Calculated properties

* amorphous InGaZnO4 of low density (5.53 g/cm³), In atom (bonded to 5 O; 3.02 Å from the defect) at an O vacancy holding one H (charge +1; as H on metal; the missing O was bonded to 3 In and 1 Ga; nearest metals Ga at 1.9 Å, In at 2.3 Å, In at 2.4 Å, In at 2.5 Å and In at 3.0 Å): r2SCAN meta-GGA (remark: such values missed their lab check, which had only other elements; a learned potential made the glass) ¹¹⁵In quadrupolar coupling constant C_Q -219 MHz, EFG asymmetry parameter η 0.38